DFT results

Compound & Symmetry & System & Theory & Cell volume per atom [Å³ per atom] \\
\hline
WV2B6 & P6/mmm, No. 191 & - & DFT-PBEsol & 8.0 \\
V2Fe & P-3m1, No. 164 & at 2.5 GPa & DFT-PBEsol & 11.6 \\
NaSr2LaSe4 & P2/m, No. 10 & - & MS1 & 29.9 \\
LaRu2SiAs & I4mm, No. 107 & at 4 GPa & r2SCAN+SOC & 17.7 \\
Ge5Si & I-4m2, No. 119 & - & hybrid DFT (HSE06) & 22.3 \\
SrCaHf2O6 & Pmc2_1, No. 26 & - & SevenNet-l3i5 (machine-learned potential) & 13.4 \\
HfSe2Br2 & C2/m, No. 12 & - & BEEF-vdW & 30.1 \\
CsRbTlInTe2 & Pm, No. 6 & - & r2SCAN+SOC & 43.5 \\